Relaxed structures from a DFT study of Ga on As's site near the interface of pseudomorphic In0.5Ga0.5As on InP(001)

They can include metastable forms and reference structures, such as a clean host or a free molecule. Learned potentials proposed many of the starting structures, and made any amorphous part.

A periodic cell (As111Ga49In144P80, charge -1, net moment 1 μB), relaxed in HSE06:
384
Lattice="11.8138 11.8138 0 -11.8138 11.8138 0 0 0 35.5036" pbc="T T T"
As -1.535 1.564 0.746
As 1.534 4.334 0.744
As -7.442 7.472 0.746
As -1.535 7.469 0.742
As 4.372 7.471 0.746
As -4.373 10.241 0.743
As 1.537 10.241 0.744
As 7.443 10.242 0.747
As -7.443 13.378 0.745
As -1.535 13.378 0.747
As 4.374 13.378 0.745
As -4.372 16.149 0.747
As 1.536 16.15 0.746
As 7.443 16.148 0.744
As -1.535 19.286 0.748
As 1.535 22.056 0.747
In -0.002 5.899 2.179
Ga -2.956 8.851 2.225
Ga 2.953 8.855 2.231
In -5.909 11.807 2.18
In 0.002 11.807 2.18
In 5.907 11.809 2.183
Ga -8.863 14.761 2.23
Ga -2.955 14.762 2.231
Ga 2.955 14.762 2.23
Ga 8.86 14.761 2.231
In -5.908 17.716 2.183
In 0 17.716 2.183
In 5.907 17.714 2.18
Ga -2.954 20.67 2.234
Ga 2.953 20.669 2.232
In -0.002 23.622 2.183
As -1.597 4.445 3.673
As 4.307 4.446 3.671
As -4.308 7.352 3.671
As 1.596 7.352 3.669
As -1.597 10.348 3.664
As -7.505 10.354 3.674
As 4.31 10.353 3.673
As 10.216 10.354 3.676
As -10.218 13.261 3.674
As -4.312 13.26 3.671
As 1.599 13.262 3.671
As 7.505 13.261 3.674
As -1.598 16.261 3.673
As 4.313 16.259 3.672
As -4.311 19.169 3.675
As 1.597 19.169 3.674
In -0.003 2.943 5.125
In -0.006 8.847 5.117
In -5.906 8.851 5.119
In 5.905 8.854 5.126
In -5.912 14.758 5.12
In 0.001 14.76 5.12
In 5.908 14.76 5.124
In -0.001 20.666 5.126
Ga -2.954 5.897 5.164
Ga 2.949 5.898 5.162
Ga -8.862 11.806 5.165
Ga -2.952 11.8 5.152
Ga 2.954 11.807 5.162
Ga 8.859 11.806 5.168
Ga -2.955 17.714 5.165
Ga 2.955 17.712 5.161
As -4.318 4.411 6.613
As 1.582 4.412 6.611
As -1.58 7.373 6.613
As 4.316 7.381 6.606
As -10.23 10.321 6.613
As -4.316 10.317 6.602
As 1.574 10.322 6.598
As 7.491 10.321 6.614
As -7.494 13.29 6.612
As -1.584 13.281 6.597
As 4.326 13.287 6.611
As 10.23 13.286 6.616
As -4.328 16.226 6.605
As 1.587 16.229 6.607
As -1.586 19.197 6.612
As 4.326 19.194 6.608
In -0.005 5.882 8.094
Ga -2.948 8.849 8.078
Ga 2.937 8.851 8.068
In -5.899 11.803 8.071
In -0.001 11.806 8.079
In 5.91 11.806 8.092
Ga -2.954 14.747 8.064
Ga -8.867 14.756 8.088
Ga 2.956 14.759 8.079
Ga 8.86 14.753 8.091
In -5.913 17.71 8.078
In 0.004 17.713 8.081
In 5.91 17.711 8.082
Ga -2.955 20.664 8.09
Ga 2.956 20.662 8.08
In -0.004 23.612 8.093
As 4.31 4.42 9.549
As -4.303 7.37 9.545
As 1.584 7.374 9.545
As -7.483 10.323 9.534
As -1.591 10.329 9.547
As 4.29 10.329 9.528
As -4.316 13.282 9.541
As 1.589 13.286 9.543
As -1.593 16.217 9.522
As 4.32 16.232 9.546
As -4.326 19.185 9.543
As 1.593 19.192 9.548
As -1.584 4.396 9.57
As 10.219 10.325 9.559
As -10.225 13.278 9.557
As 7.507 13.277 9.561
Ga -2.948 5.888 11.022
Ga 2.94 5.894 11.02
In -5.892 8.852 11.011
In 0 8.852 11.022
In 5.875 8.853 10.996
Ga -8.844 11.798 11.007
Ga -2.951 11.811 11.016
Ga 2.951 11.81 11.015
Ga 8.852 11.789 11.05
In -5.907 14.757 11.018
In 0.001 14.767 11.014
In 5.909 14.755 11.024
Ga -2.951 17.691 10.99
Ga 2.958 17.712 11.012
In -0.006 20.656 11.035
In -0.018 2.894 11.068
As -1.613 19.153 12.448
As -4.307 4.415 12.489
As 1.576 4.419 12.49
As -1.582 7.364 12.489
As 4.309 7.363 12.48
As -10.194 10.325 12.466
As -4.319 10.342 12.486
As 1.583 10.341 12.486
As 7.452 10.311 12.458
As -7.491 13.274 12.484
As -1.584 13.283 12.483
As 4.321 13.272 12.488
As -4.33 16.247 12.477
As 1.581 16.253 12.482
As 4.351 19.169 12.472
As 10.252 13.194 12.565
Ga -8.831 8.842 13.913
Ga -2.951 8.854 13.936
Ga 2.957 8.859 13.938
Ga -8.854 14.764 13.943
Ga -2.951 14.777 13.931
Ga 2.952 14.766 13.926
Ga -2.94 20.665 13.919
In -0.001 5.892 13.987
In 5.889 5.893 13.978
In -5.903 11.814 13.98
In 0.001 11.815 13.976
In 5.926 11.81 13.977
Ga 8.858 14.728 13.952
In -0.007 17.74 13.962
In 5.922 17.701 13.976
In 0.082 23.506 14.097
As -1.598 4.392 15.429
As 4.303 4.403 15.429
As -4.306 7.401 15.425
As 1.596 7.404 15.424
As -7.5 10.316 15.423
As -1.597 10.314 15.423
As 4.314 10.315 15.423
Ga 10.066 10.313 15.409
As -10.186 13.327 15.442
As -4.305 13.321 15.421
As 1.595 13.317 15.422
As -1.599 16.237 15.417
As 4.299 16.226 15.417
As -4.338 19.205 15.393
As 1.624 19.217 15.402
As 7.471 13.336 15.45
Ga -2.95 17.766 16.849
In 0.079 20.808 16.799
In -0.008 2.934 16.932
Ga -2.952 5.897 16.869
Ga 2.953 5.909 16.874
In -5.905 8.863 16.912
In 0.001 8.859 16.917
In 5.928 8.867 16.915
Ga -8.827 11.841 16.885
Ga -2.951 11.82 16.865
Ga 2.957 11.817 16.863
Ga 8.861 11.809 16.865
In -5.885 14.793 16.918
In -0.002 14.783 16.905
In 5.885 14.784 16.916
Ga 2.955 17.728 16.855
As 4.373 7.303 18.348
As 1.534 10.433 18.349
As -1.533 13.21 18.347
As -4.349 16.365 18.348
As 1.526 16.357 18.344
As 4.37 19.114 18.349
As -1.502 19.2 18.268
As -4.38 4.527 18.358
As 1.531 4.522 18.353
As -1.535 7.291 18.352
As -4.368 10.432 18.35
As -10.237 10.463 18.372
As 7.401 10.467 18.378
As -7.407 13.225 18.362
As 4.357 13.212 18.358
As 10.246 13.226 18.379
In -0.006 0.026 19.94
In -2.953 2.977 19.93
In 2.959 2.964 19.908
In 5.911 5.921 19.948
In -8.846 8.876 19.914
In -2.951 8.864 19.906
In 2.953 8.864 19.907
In 8.857 8.885 19.87
In 0 11.822 19.949
In -2.947 14.786 19.903
In 2.938 14.784 19.902
In -0.021 17.778 19.907
In -5.909 5.919 19.952
In 0.002 5.909 19.957
In -5.891 11.824 19.96
In 5.874 11.819 19.978
P 1.474 1.51 21.409
P -1.472 4.432 21.428
P -4.437 7.415 21.411
P 1.47 7.411 21.41
P 7.387 7.423 21.394
P -7.363 10.33 21.418
P -1.47 10.323 21.406
P 4.409 10.322 21.429
P -4.422 13.326 21.41
P 1.463 13.324 21.408
P 7.364 13.325 21.414
P -7.371 16.235 21.407
P 4.43 16.234 21.405
P -1.463 16.256 21.387
P 1.468 19.234 21.397
P -1.472 22.142 21.395
In 8.859 11.823 22.849
In 0.004 2.963 22.9
In -2.956 5.924 22.874
In 2.957 5.915 22.861
In -5.9 8.872 22.906
In -0.001 8.868 22.9
In 5.91 8.868 22.89
In -8.858 11.826 22.86
In -2.947 11.824 22.863
In 2.936 11.826 22.873
In -5.902 14.778 22.897
In -0.005 14.792 22.886
In 5.899 14.779 22.901
In -2.954 17.736 22.85
In 2.946 17.734 22.853
In -0.003 20.691 22.886
P -1.48 19.202 24.349
P -4.43 4.448 24.359
P 1.486 4.447 24.358
P -1.481 7.39 24.365
P 4.429 7.385 24.354
P -10.331 10.353 24.351
P -4.418 10.356 24.361
P 1.472 10.351 24.365
P 7.389 10.354 24.351
P -7.384 13.294 24.356
P -1.478 13.3 24.352
P 4.418 13.294 24.359
P 10.331 13.291 24.351
P -4.42 16.263 24.352
P 1.48 16.263 24.353
P 4.423 19.199 24.353
In -0.001 0.007 25.821
In -2.954 2.96 25.822
In 2.956 2.961 25.826
In -5.912 5.916 25.828
In 0.002 5.914 25.828
In 5.909 5.914 25.824
In -8.862 8.869 25.822
In -2.952 8.872 25.834
In 2.955 8.867 25.824
In 8.86 8.868 25.82
In -5.905 11.823 25.827
In -0.005 11.827 25.83
In 5.905 11.82 25.821
In -2.954 14.777 25.824
In 2.948 14.778 25.826
In -0.003 17.732 25.822
P 1.476 1.482 27.299
P -1.476 4.435 27.3
P 4.435 4.437 27.301
P -4.433 7.39 27.303
P 1.478 7.39 27.302
P 7.385 7.39 27.299
P -7.382 10.343 27.299
P -1.475 10.348 27.308
P 4.432 10.343 27.3
P 10.339 10.343 27.298
P -4.429 13.299 27.302
P 1.474 13.299 27.304
P 7.382 13.296 27.298
P -1.474 16.252 27.3
P 4.429 16.251 27.303
P 1.475 19.204 27.299
In 0 2.957 28.77
In -2.954 5.911 28.771
In 2.955 5.911 28.773
In -5.909 8.866 28.773
In 0.002 8.866 28.773
In 5.907 8.865 28.77
In -8.861 11.818 28.771
In -2.956 11.822 28.777
In 2.953 11.819 28.771
In 8.86 11.818 28.769
In -5.906 14.773 28.773
In -0.002 14.774 28.773
In 5.906 14.771 28.769
In -2.954 17.726 28.772
In 2.951 17.727 28.773
In -0.001 20.679 28.77
P -1.482 1.486 30.244
P -4.425 4.425 30.245
P 1.483 4.425 30.245
P -7.39 7.394 30.247
P -1.481 7.394 30.245
P 4.427 7.394 30.246
P -10.332 10.333 30.245
P -4.426 10.334 30.248
P 1.484 10.334 30.248
P 7.39 10.333 30.245
P -7.388 13.3 30.246
P -1.482 13.303 30.25
P 4.426 13.301 30.246
P -4.423 16.241 30.248
P 1.482 16.241 30.248
P -1.481 19.208 30.246
In -0.001 0.001 31.699
In -2.954 2.954 31.735
In 2.953 2.954 31.737
In -5.908 5.908 31.698
In 0 5.908 31.698
In 5.907 5.909 31.701
In -8.862 8.862 31.737
In -2.954 8.861 31.736
In 2.954 8.862 31.737
In 8.86 8.862 31.737
In -5.909 11.816 31.702
In 0 11.816 31.701
In 5.907 11.815 31.699
In -2.954 14.77 31.74
In 2.953 14.769 31.737
In -0.001 17.723 31.701
P -1.47 4.45 33.191
P 4.436 4.451 33.194
P -4.436 7.362 33.192
P 1.472 7.362 33.193
P -7.379 10.358 33.194
P -1.471 10.358 33.194
P 4.438 10.358 33.194
P 10.343 10.358 33.194
P -10.343 13.268 33.193
P -4.436 13.27 33.195
P 1.472 13.27 33.195
P 7.379 13.268 33.193
P -1.47 16.266 33.197
P 4.437 16.265 33.194
P -4.435 19.176 33.195
P 1.471 19.177 33.195
In -0.002 2.951 34.645
In -5.909 8.857 34.644
In 0 8.858 34.645
In 5.907 8.859 34.647
In -5.908 14.766 34.648
In 0 14.765 34.648
In 5.907 14.765 34.645
In -0.001 20.673 34.648
In -2.955 5.903 34.69
In 2.952 5.905 34.693
In -8.863 11.812 34.693
In -2.954 11.812 34.693
In 2.954 11.812 34.692
In 8.86 11.812 34.693
In -2.954 17.72 34.695
In 2.953 17.719 34.693

A periodic cell (As111Ga49In144P80, charge -2), relaxed in HSE06:
384
Lattice="11.8138 11.8138 0 -11.8138 11.8138 0 0 0 35.5036" pbc="T T T"
As -1.536 1.567 0.748
As 1.534 4.338 0.744
As -7.445 7.476 0.744
As -1.535 7.473 0.74
As 4.373 7.475 0.745
As -4.376 10.247 0.739
As 1.537 10.246 0.741
As 7.442 10.246 0.748
As -7.444 13.382 0.744
As -1.536 13.385 0.741
As 4.373 13.381 0.744
As -4.373 16.155 0.745
As 1.533 16.155 0.744
As 7.441 16.151 0.744
As -1.536 19.291 0.748
As 1.533 22.061 0.747
In -0.002 0 2.188
Ga -2.955 2.953 2.233
Ga 2.951 2.953 2.232
In -5.909 5.907 2.179
In -0.002 5.906 2.181
In 5.908 5.909 2.185
Ga -8.862 8.861 2.232
Ga -2.956 8.859 2.221
Ga 2.954 8.861 2.23
Ga 8.86 8.862 2.236
In -5.909 11.813 2.181
In 0.001 11.817 2.174
In 5.907 11.815 2.185
Ga -2.954 14.77 2.229
Ga 2.953 14.769 2.227
In 0 17.723 2.184
As -1.597 4.452 3.672
As 4.309 4.454 3.669
As -4.311 7.363 3.664
As 1.597 7.361 3.667
As -7.505 10.361 3.672
As -1.599 10.36 3.654
As 4.31 10.359 3.672
As 10.216 10.36 3.677
As -10.217 13.269 3.674
As -4.311 13.269 3.666
As 1.596 13.27 3.665
As 7.504 13.268 3.674
As -1.599 16.268 3.671
As 4.308 16.267 3.667
As -4.31 19.176 3.676
As 1.595 19.177 3.674
In -0.002 2.953 5.129
In -5.907 8.859 5.12
In -0.005 8.865 5.109
In 5.907 8.863 5.13
Ga -2.951 11.81 5.148
In -5.908 14.768 5.12
In 0.001 14.769 5.121
In 5.904 14.77 5.122
In -0.001 20.675 5.131
Ga -2.956 5.91 5.158
Ga 2.952 5.907 5.161
Ga -8.861 11.814 5.167
Ga 2.951 11.817 5.159
Ga 8.86 11.815 5.171
Ga -2.953 17.722 5.168
Ga 2.954 17.72 5.161
As -4.325 4.429 6.602
As 1.586 4.426 6.607
As -1.585 7.396 6.597
As 4.319 7.389 6.606
As -10.231 10.334 6.613
As -4.316 10.331 6.595
As 1.575 10.333 6.595
As 7.491 10.331 6.615
As -7.49 13.3 6.607
As -1.583 13.288 6.594
As 4.32 13.298 6.604
As 10.231 13.297 6.614
As -4.325 16.235 6.606
As 1.583 16.24 6.605
As -1.586 19.206 6.614
As 4.323 19.203 6.603
Ga -2.958 2.96 8.08
Ga 2.952 2.953 8.086
In -5.908 5.908 8.083
In -0.001 5.915 8.074
In 5.907 5.909 8.085
Ga -8.859 8.857 8.081
Ga -2.952 8.863 8.075
Ga 2.941 8.863 8.07
Ga 8.863 8.864 8.098
In -5.897 11.813 8.072
In -0.001 11.815 8.081
In 5.905 11.819 8.086
In 11.811 11.811 8.101
Ga -2.951 14.755 8.068
Ga 2.953 14.769 8.079
In 0.004 17.725 8.088
As -1.591 4.442 9.531
As 4.316 4.429 9.549
As -4.314 7.391 9.54
As 1.591 7.386 9.543
As -7.484 10.335 9.526
As -1.59 10.335 9.546
As 4.296 10.337 9.526
As -4.314 13.291 9.542
As 1.588 13.295 9.543
As 7.498 13.298 9.54
As -1.59 16.224 9.523
As 4.314 16.244 9.544
As -4.319 19.195 9.547
As 1.588 19.208 9.549
As 10.221 10.338 9.563
As -10.218 13.296 9.55
In -0.015 2.956 11.018
Ga -2.955 5.908 11.011
Ga 2.952 5.908 11.026
In -5.91 8.861 11.018
In 0.002 8.859 11.024
In 5.893 8.876 11.006
Ga -8.851 11.798 11.01
Ga -2.953 11.815 11.019
Ga 2.955 11.818 11.014
Ga 8.853 11.829 11.039
In -5.904 14.766 11.027
In 0.002 14.774 11.022
In 5.907 14.767 11.02
Ga -2.937 17.704 11
Ga 2.95 17.724 11.016
In 0.004 20.682 11.055
As -4.32 4.444 12.478
As 1.586 4.434 12.482
As -1.582 7.371 12.486
As 4.328 7.373 12.482
As -4.325 10.348 12.486
As 1.589 10.346 12.486
As 7.477 10.329 12.455
As -10.217 10.379 12.482
As -7.493 13.283 12.481
As -1.584 13.285 12.486
As 4.326 13.276 12.485
As 10.253 13.286 12.48
As -4.324 16.256 12.481
As 1.578 16.262 12.488
As -1.605 19.166 12.457
As 4.322 19.191 12.481
Ga -2.956 8.857 13.935
Ga 2.97 8.863 13.94
Ga 8.857 14.748 13.92
Ga -2.951 14.781 13.938
Ga 2.956 14.77 13.924
Ga 2.932 20.675 13.927
Ga 2.953 2.952 13.951
In 0.001 5.895 13.984
In 5.907 5.905 13.998
In -5.917 11.816 13.983
In 0.004 11.817 13.978
In 5.943 11.817 13.972
In 5.902 17.716 13.97
In 0.001 17.76 13.982
Ga -2.895 20.71 13.951
In -0.055 23.553 14.057
As -1.596 4.392 15.421
As 4.306 4.408 15.425
As -4.312 7.403 15.422
As 1.602 7.406 15.421
As -7.514 10.316 15.423
As -1.597 10.314 15.422
As 4.332 10.314 15.422
Ga 10.175 10.297 15.424
As -10.209 13.311 15.397
As -4.311 13.32 15.422
As 1.602 13.317 15.422
As 7.498 13.337 15.435
As -1.596 16.236 15.423
As 4.305 16.22 15.418
As -4.309 19.208 15.401
As 1.604 19.231 15.447
Ga 8.906 11.773 16.82
Ga 2.951 17.726 16.845
In 0.002 2.917 16.913
Ga -2.952 5.893 16.86
Ga 2.958 5.906 16.875
In -5.918 8.86 16.909
In 0.004 8.858 16.914
In 5.95 8.862 16.918
Ga -8.882 11.82 16.872
Ga -2.956 11.819 16.865
Ga 2.971 11.814 16.86
In -5.91 14.774 16.922
In 0.003 14.782 16.908
In 5.904 14.772 16.898
Ga -2.956 17.746 16.877
In -0.06 20.74 16.855
As 1.528 4.516 18.346
As -1.536 7.29 18.348
As 4.38 7.301 18.347
As -4.374 10.428 18.349
As 1.54 10.431 18.348
As -1.531 13.204 18.348
As -4.372 4.518 18.354
As -10.263 10.405 18.359
As 7.429 10.458 18.375
As -7.439 13.199 18.352
As 4.378 13.2 18.355
As 10.254 13.213 18.367
As -4.369 16.334 18.355
As 1.537 16.343 18.352
As -1.506 19.091 18.363
As 4.369 19.104 18.352
In -2.94 2.962 19.917
In 2.952 2.954 19.902
In -5.905 5.91 19.945
In 0.002 5.903 19.95
In 5.907 5.909 19.95
In -8.852 8.871 19.912
In -2.954 8.86 19.901
In 2.956 8.857 19.904
In -11.808 11.815 19.919
In 0.002 11.815 19.948
In -2.954 14.768 19.908
In 2.952 14.767 19.895
In -2.954 20.669 19.87
In -5.91 11.814 19.954
In 5.89 11.794 19.971
In -0.017 17.706 19.964
P 1.47 1.497 21.406
P -1.471 4.426 21.426
P -4.435 7.407 21.412
P 1.468 7.405 21.41
P 7.38 7.406 21.406
P -7.364 10.316 21.425
P -1.47 10.317 21.407
P 4.412 10.312 21.432
P -4.434 13.308 21.412
P 1.47 13.312 21.411
P 7.37 13.316 21.409
P -7.379 16.224 21.409
P -1.473 16.203 21.431
P 4.436 16.223 21.406
P 1.474 19.213 21.405
P -1.47 22.129 21.391
In 8.863 11.811 22.84
In 0.004 2.953 22.893
In -2.953 5.916 22.869
In 2.953 5.906 22.859
In -5.899 8.862 22.907
In -0.001 8.861 22.898
In 5.907 8.855 22.893
In -8.861 11.818 22.856
In -2.952 11.812 22.863
In 2.941 11.815 22.872
In -5.908 14.767 22.896
In 0 14.756 22.91
In 5.906 14.768 22.895
In -2.959 17.721 22.856
In 2.953 17.722 22.856
In -0.003 20.677 22.878
P 7.389 10.346 24.35
P 10.33 13.282 24.35
P -4.428 4.441 24.36
P 1.482 4.438 24.359
P -1.482 7.383 24.367
P 4.423 7.375 24.36
P -10.333 10.343 24.351
P -4.418 10.345 24.368
P 1.473 10.343 24.369
P -7.388 13.284 24.359
P -1.483 13.275 24.37
P 4.421 13.286 24.36
P -4.426 16.249 24.36
P 1.484 16.249 24.359
P -1.481 19.191 24.35
P 4.427 19.188 24.359
In -0.001 0 25.816
In -2.953 2.952 25.818
In 2.954 2.955 25.825
In -5.908 5.907 25.829
In 0.001 5.907 25.828
In 5.905 5.905 25.826
In -8.862 8.862 25.819
In -2.951 8.863 25.837
In 2.953 8.858 25.827
In 8.86 8.861 25.815
In -5.907 11.816 25.828
In -0.005 11.809 25.84
In 5.908 11.812 25.819
In -2.956 14.767 25.827
In 2.953 14.768 25.829
In -0.002 17.722 25.82
P 1.474 1.476 27.299
P -1.477 4.429 27.302
P 4.431 4.43 27.306
P -4.432 7.383 27.308
P 1.475 7.383 27.308
P 7.383 7.385 27.299
P -7.384 10.336 27.302
P -1.477 10.336 27.32
P 4.432 10.338 27.302
P 10.338 10.337 27.297
P -4.433 13.291 27.308
P 1.475 13.291 27.308
P 7.382 13.29 27.299
P -1.475 16.245 27.302
P 4.431 16.245 27.307
P 1.475 19.198 27.299
In 0 2.952 28.769
In -2.953 5.905 28.774
In 2.953 5.906 28.775
In -5.909 8.862 28.773
In 0.002 8.857 28.78
In 5.907 8.86 28.769
In -8.862 11.814 28.77
In -2.957 11.816 28.781
In 2.955 11.813 28.774
In 8.86 11.813 28.767
In -5.908 14.768 28.775
In -0.002 14.769 28.773
In 5.908 14.765 28.771
In -2.954 17.722 28.77
In 2.951 17.723 28.772
In -0.002 20.675 28.766
P -1.483 1.483 30.245
P 1.48 4.421 30.248
P -7.391 7.391 30.249
P 4.426 7.392 30.248
P 7.389 10.33 30.245
P -7.392 13.297 30.248
P 4.426 13.298 30.248
P -4.425 16.239 30.248
P 1.481 16.239 30.249
P 7.388 16.235 30.248
P -1.483 19.206 30.245
P 1.48 22.144 30.245
P -1.483 7.388 30.252
P -4.429 10.33 30.252
P 1.484 10.33 30.252
P -1.483 13.301 30.252
In -0.001 0 31.699
In -2.953 2.951 31.736
In 2.952 2.953 31.738
In -5.908 5.906 31.699
In 0 5.904 31.703
In 5.907 5.908 31.701
In -8.864 8.862 31.736
In -2.955 8.86 31.739
In 2.956 8.86 31.739
In 8.86 8.861 31.736
In -5.911 11.815 31.703
In 0 11.815 31.702
In 5.908 11.813 31.699
In -2.955 14.771 31.739
In 2.953 14.768 31.736
In -0.002 17.724 31.699
P -1.472 4.448 33.194
P 4.435 4.452 33.194
P -4.438 7.361 33.194
P 1.472 7.361 33.194
P -7.382 10.359 33.194
P -1.471 10.359 33.194
P 4.438 10.359 33.194
P 10.342 10.359 33.194
P -10.345 13.268 33.194
P -4.438 13.272 33.194
P 1.471 13.271 33.194
P 7.378 13.268 33.194
P -1.472 16.269 33.194
P 4.435 16.266 33.194
P -4.436 19.178 33.194
P 1.469 19.178 33.194
In -0.002 2.951 34.648
In -5.911 8.86 34.644
In 0 8.86 34.645
In 5.908 8.862 34.648
In -5.908 14.769 34.648
In 0 14.77 34.645
In 5.907 14.767 34.646
In -0.002 20.675 34.648
In -2.955 5.904 34.691
In 2.953 5.907 34.694
In -8.863 11.814 34.695
In -2.955 11.816 34.691
In 2.955 11.815 34.691
In 8.86 11.813 34.695
In -2.954 17.724 34.695
In 2.952 17.722 34.692
